DFT results

crystal, symmetry, case, functional, result
tetragonal Cs2TaOBr5, #107, at 1.5 GPa, DFT (LDA), calculated VBM–CBM gap 1.7 eV
TiMoCo4Ag2, P-4m2, -, SevenNet-0 (machine-learned potential), cell volume per atom 14 Å3/atom
tetragonal Ru2NiAl3, #123, under uniaxial strain of +0.8% in the [001] direction, AM05, electronic DOS in a window of about ±0.2 eV centered on the Fermi energy 0.565 states/eV per atom; E(ε) − E(0) 0.520 meV/atom; tension-positive uniaxial stress 1.990 GPa
orthorhombic Pt3Ir2Al, #65, -, vdW-DF-cx, electronic DOS in a window of about ±0.4 eV centered on the Fermi energy 1.010 states/eV per atom
B2NAs, -, ultrathin sheet, DFT (LDA), ionization potential (IP) 5.4 eV
PbGe3C2, P3m1, -1.5% biaxial strain in the (11-20) plane, DFT (r2SCAN), electronic DOS in a window of about ±0.2 eV centered on the Fermi energy 0.100 states/eV per atom; E(ε) − E(0) 5.487 meV/atom; average in-plane stress (σ_xx + σ_yy)/2 (tensile > 0) -3.187 GPa
TiS5, Cmcm, -, r2SCAN+D3(BJ), reflectance at 589 nm 35.91 %; refractive index n (λ = 589 nm) 3.175; imaginary refractive index (589 nm) 1.544; refractive index n (λ = 193 nm) 1.468; imaginary refractive index (193 nm) 1.586
Hf2VSi2Ge, Cmmm, -, DFT (r2SCAN), electronic DOS in a window of about ±0.2 eV centered on the Fermi energy 0.596 states/eV per atom
tetragonal MnFeCoNi, #119, at 6 GPa, DFT (PBEsol), orbital moment m_orb of the most strongly magnetic element 0.042 μ_B
orthorhombic Li2CdSiS2Se2, #42, -, DFT (PBEsol), calculated VBM–CBM gap 1.8 eV
trigonal InGa7Se7S, #156, +2% biaxial strain parallel to (0001), rev-vdW-DF2, calculated VBM–CBM gap 0.2 eV
SnTiPt2Se8, P2/m, -, rVV10, calculated VBM–CBM gap 0.0 eV
orthorhombic In4Te3, #58, -4.5% biaxial strain parallel to (100), DFT (PBEsol), E(ε) − E(0) 30.35 meV/atom; average in-plane stress (σ_xx + σ_yy)/2 (tensile > 0) -3.481 GPa
WRu3O8, C2/m, at 5 GPa, DFT (PBEsol), lattice parameter along the a axis 9.435 Å; cell length b 5.609 Å; length of lattice vector c 4.709 Å; ρ_calc 8.197 g/cc; mean nearest-neighbor separation 1.932 Å; average nearest-neighbor distance at the 6-coordinate W site 1.930 Å
monoclinic Mg2Nb2O7, #12, -, DFT (PBEsol), conduction-band effective mass 1.86 m_0
tetragonal Sn5Ge3O8, #99, -, HSE06@PBE, calculated E_g^dir 1.317 eV